Computed values

Calculations on Pt on Ti's site in tetragonal SrTiO3 (space group I4/mcm) (net spin 0 μB at charge 0 and 1 μB at charge -1) with r2SCAN meta-GGA (remark: one charge would lose its carrier to a band; depends on the cell's size; may include a distortion of the host itself) yield a mass-weighted atomic displacement between the relaxed 0 and -1 charge states of 5.81 amu^½ Å and a largest shift in atomic position between the relaxed 0 and -1 charge states of 0.33 angstrom.
Calculations on a C substitutional on N paired with a Si substitutional on Al in aluminium nitride (charge +1, spin 1/2, about Cs symmetry, nucleus: Al with 3 N at 1.87 to 1.91 Å and 1 C at 1.99 Å, 1.99 Å from the atom with the most spin, mean of 2 alike) with HSE06 hybrid DFT yield a ²⁷Al quadrupolar coupling constant of 3.81 MHz, an electric field gradient asymmetry parameter of 0.37, a ∫(ρ↑ − ρ↓) dV over the atom's Voronoi cell of 0.012 electrons, a net s-electron spin within the atom's projector augmented-wave sphere of -0.002 electrons, a p-orbital spin population in the atom's PAW sphere of 0.003 electrons and a d-projected spin magnetization within the atom's PAW sphere of 0.005 electrons.
Calculations on Ge-Sn co-doped m-ZrO2 (P21/c), 3.12 cat% Ge and 3.12 cat% Sn (fully relaxed, single Zr30GeSnO64 SQS) with HSE06 on r2SCAN+rVV10 geometries (remark: not checked against measurements) yield a calculated band-gap energy (counting any defect levels) of 5.0 eV.
With detailed balance with unit sticking on rev-vdW-DF2, we obtain for SiHF3 adsorbed on the Pt(111) surface (remark: this method missed its lab check on binding energies; some starts fell apart, so it may be short-lived) a log10 k_des (s⁻¹) at 200 °C of 13.3, a log10 k_des (s⁻¹) at 300 °C of 13.5 and a log10 k_des (s⁻¹) at 400 °C of 13.6.
Calculations on the gas-phase abstraction SiF4 + GeH3 → SiF3 + GeH3F with r2SCAN-D4//ωB97X-D3(BJ) yield a ΔH_r(T = 298 K) of 146.9 kJ mol⁻¹.
With r2SCAN meta-GGA, we obtain for a regular O atom (as a self-trapping site) near the interface of amorphous HfO2 on amorphous SiO2 (at a depth of 4.6 Å in amorphous HfO2 from interface 2, 2-fold coordinated by Hf) (remark: one site in one model; shallow levels aren't counted; a charge that is stable in HSE06 wasn't tried in r2SCAN) a stable defect charge from VBM to CBM of amorphous HfO2 of 0.00 e.
With r2SCAN on HSE06 geometries, we obtain for In on Hf's site next to Y on Hf's site in monoclinic HfO2 (space group P21/c) (charge -1, spin 1/2, about C1 symmetry, nucleus: In with 7 O at 2.08 to 2.50 Å, part of the defect, 2.5 Å from the atom with the most spin) (remark: this charge is never the stable one; the isotropic part lacks core polarization) an A_iso(¹¹⁵In) of -113 MHz and a ¹¹⁵In dipolar hyperfine coupling T (A∥ = A_iso + 2T) of 1.73 MHz.
Calculations on the recoil ejection of MoCl5 from the surface of monolayer of MoS2 to which 8.6 Cl per nm² have been added (T = 0 K, supercell area 1.40 nm², one trajectory following a 1.24 eV outward normal recoil of the whole MoCl5 species, with its Mo atom 1.66 Å deeper than the topmost atom and 1 Mo–S bond to the surface) with r2SCAN molecular dynamics yield a normal component of the MoCl5 kinetic energy after 58.47 fs of 0.82 eV, a normal component of the MoCl5 kinetic energy after 139.15 fs of 0.35 eV, a normal component of the MoCl5 kinetic energy after 253.81 fs of 0.24 eV, a normal component of the MoCl5 kinetic energy after 385.46 fs of 0.17 eV, a normal component of the MoCl5 kinetic energy after 529.84 fs of 0.18 eV and a normal component of the MoCl5 kinetic energy after 665.73 fs of 0.19 eV.
With r2SCAN meta-GGA, we obtain for a Zn atom (bonded to 4 O; 3.74 Å from the defect) (the lower in shift of 2 such) at interstitial H (charge -1; as a hydroxyl; nearest metals Zn at 2.5 Å, Zn at 2.6 Å, Ga at 2.7 Å, In at 2.7 Å and In at 2.8 Å) in amorphous In-Ga-Zn oxide (In:Ga:Zn = 5:1:6) (remark: not checked against measurements; a learned potential made the glass; it may ionize in a larger cell; metals trap two of the electrons, and in HSE06 such forms are almost never as stable as charge +1; includes a lasting rearrangement of the glass; without the cell's charged background, about 0.2 eV higher per unit of positive charge; with the core hole its sign may differ) an initial-state contribution to the Zn 1s binding energy shift from the average over Zn atoms in the defect-free film of -0.27 eV and an initial-state chemical shift of the Zn 1s XPS binding energy from the same atom's defect-free value of -0.15 eV.
With PBEsol on HSE06 geometries, we obtain for a N substitutional on O paired with a Ta substitutional on Hf in hafnium zirconate (space group Pc) (polar orthorhombic phase, Hf and Zr in alternate (001) planes, charge +1, spin 1/2, on the O site with 2 Hf and 1 Zr at a mean 2.11 Å, about C1 symmetry, nucleus: O with 1 Ta at 2.15 Å, 2 Zr at 2.17 to 2.31 Å, 1 Hf at 2.18 Å and 1 O at 2.46 Å, 2.63 Å from the atom with the most spin) (remark: this charge is never the stable one) an isotropic ¹⁷O hyperfine constant A_iso of -14.8 MHz, an anisotropic part b of the ¹⁷O hyperfine interaction (A∥ = a_iso + 2b) of -8.31 MHz, an e²qQ/h for ¹⁷O of -2.48 MHz and a ∫(ρ↑ − ρ↓) dV over the atom's Voronoi cell of 0.052 electrons.
Calculations on cubic ZnS (F-43m) with a 1.56% I fraction on the S sublattice (4.0×10²⁰ cm⁻³) (neutral dopants in a periodic supercell, undoped r2SCAN lattice parameters, without SOC) with LAK on r2SCAN geometries (remark: not checked against measurements) yield a relative band velocity at E_F (doped/undoped, with the dopant-array band-folding correction) of 0.99, a spectral weight retained by the unfolded band at E_F of 94 %, an I band character at E_F of 0.4 % and a fraction of the band on the replaced host atom prior to doping, at the Fermi surface of 0.9 %.
With DFT (PBEsol), we obtain for wurtzite GaN with Mg on 8.33% of the cation sites and Sn on 8.33% of the cation sites (stress-free, one quasi-random Ga40Mg4Sn4N48 cell, lowest unconstrained path found for polarization reversal in 48 formula units) (remark: not checked against measurements) a barrier height for polarization switching of 104.3 meV per formula unit.
Calculations on a P-3m1 hexagonal La2O3 (10-10) film, free-standing, 8 cation layers (clean slab, indexed to a 3.9 × 3.9 × 6.1 Å bulk cell) with r2SCAN+rVV10 (remark: not checked against measurements) yield a surface energy σ (mean of both faces) of 1.6 J/m^2, an energy above bulk hexagonal (P-3m1) of 307.3 meV per cation and an unsigned vacuum potential jump ΔV_vac between opposite faces of 0.04 eV.
Calculations on cubic (B1) ZnO with 4.17% Li on the cation sublattice and 2.08% compensating vacancies on the O sublattice (fully relaxed, single Zn46Li2O47 SQS) with r2SCAN meta-GGA (remark: not checked against measurements) yield a unit-cell parameter a of 4.262 angstrom.
With transition-state theory on RPBE//r2SCAN+rVV10, we obtain for the etch step *OH + *OH → *O + H2O(g) (H2O forming from OH and a neighbouring OH; once the site has reacted with 2 HCl) on clean rutile SnO2(110) surface (1.29 nm² supercell) (remark: not checked against measurements; sensitive to the slab's thickness; the initial surface may have a lower form; the products lie above the transition state) a log10 of the barrier-crossing rate constant in s⁻¹ at 25 °C of -19.8, a log10 of the barrier-crossing rate constant in s⁻¹ at 250 °C of -5.5 and a log10 of the barrier-crossing rate constant in s⁻¹ at 600 °C of 2.1.
With HSE06 hybrid DFT, we obtain for a near-interface V_N–H defect in the Al2SiO5/GaN(0001) stack (interface 2 (Al2SiO5 on N-polar GaN(000-1)), 0.8 Å into the GaN) (remark: one site in one model; the passivant doesn't stay bonded at the defect; its depth differs with its charge) a net spin moment, q = +4 of 0.00 μB, a closest-neighbor bond length of the H atom, to O, charge state +4 of 0.997 angstrom and an atomic charge of H in the intrinsic atomic orbital basis, charge state +4 of 0.41 e.
Calculations on gaseous TeH(hmds) (name: (bis(trimethylsilyl)amido)hydridotellurium) with binary-encounter-Bethe (BEB) theory on G0W0 levels//ωB97X-D3(BJ) (remark: not checked against measurements) yield a total electron-impact ionization cross section Q_ion(50 eV) of 33.7 Å², a total electron-impact ionization cross section Q_ion(70 eV) of 34.6 Å², a total electron-impact ionization cross section Q_ion(100 eV) of 32.8 Å², a total electron-impact ionization cross section Q_ion(200 eV) of 25.0 Å², a total electron-impact ionization cross section Q_ion(500 eV) of 14.2 Å² and a total electron-impact ionization cross section Q_ion(1000 eV) of 8.49 Å².
With RPBE//rev-vdW-DF2, we obtain for the decomposition step of surface-bound cyclic C(CHCH2)CH(O)CHCHCH to cyclic C(CHCH)CH(O)CHCHCH plus adsorbed H on Rh(100) (remark: not checked against measurements) an energy of reaction with all species adsorbed separately of 0.22 eV.
With r2SCAN meta-GGA, we obtain for moly disilicide (space group P6222) (C40-type, sheared along [1-100] on the (11-21) plane, remaining stresses relaxed to zero) (remark: treated as a metal, though r2SCAN gives it a small gap) a length of the most stretched Mo–Si bond at 0% shear strain of 2.635 angstrom, a length of the most stretched Mo–Si bond at 1.4% shear strain of 2.653 angstrom, a length of the most stretched Mo–Si bond at 3.5% shear strain of 2.681 angstrom, a length of the most stretched Mo–Si bond at 7% shear strain of 2.736 angstrom, a length of the most stretched Mo–Si bond at 10.5% shear strain of 2.800 angstrom and a length of the most stretched Mo–Si bond at 14% shear strain of 2.879 angstrom.
With rev-vdW-DF2 with HSE06 band edges, we obtain for Pt on Zn's site in Zn4SeS3 (space group P-43m) (an ordered alloy, with the pure elements as reservoirs) (remark: not checked against measurements) a defect formation energy E^f for a mid-gap Fermi level of 3.10 eV and a stable charge state q at midgap E_F of 0.00 e.
With r2SCAN meta-GGA, we obtain for Na at the Σ5 (310)[001] symmetric tilt grain boundary in fcc Cu (substituting for Cu 1.6 Å from the boundary plane, one solute atom per 0.81 nm²) (remark: this method missed its lab check) a ΔE_seg (bulk Cu substitutional reference, negative = exothermic segregation) of -0.51 eV.
Calculations on Ag at the Ir(111)/3C-SiC(111) coincidence interface with Si-terminated SiC (Γ = 1/0.77 atoms/nm², 4:3 interface supercell, twisted by 30°, SiC lattice strained 1.9% and 1.9%) with RPBE (remark: the same calculation in r2SCAN missed its lab check; an idealized interface, with no sites tried inside the SiC; the conductor would break within itself first) yield a Rice-Wang strengthening energy per solute atom (positive = strengthening, negative = embrittling), solute remaining on the Ir surface of -0.51 eV.
With RPBE//rev-vdW-DF2, we obtain for SiH2Cl2* dissociation into SiH2Cl* + Cl* on ScSi(010) (Sc/Si termination, c < a < b setting) (remark: not checked against measurements) an energy of reaction with all species adsorbed separately of -0.76 eV.
Calculations on the reaction EtCpH* → (EtCp)* + H* on Ni/Si-terminated NiSi(111) precovered with 1.9 (EtCp) per nm² (1.54 nm² cell, EtCpH: 1-ethylcyclopentadiene) with harmonic transition-state theory on optB88-vdW//rev-vdW-DF2 (remark: the same calculation in rev-vdW-DF2 missed its lab check on clean surfaces' barriers; any barrier to entering the layer is left out) yield a decadic logarithm of the reactive sticking coefficient at 300 °C in the absence of blocking by the layer of 0.0.